Simulation summary

compound; case; theory; largest F-Ge-I angle [degrees]
gaseous GeF3I⁻; doublet, anion of: trifluoroiodogermane; ωB97X-D3(BJ); 150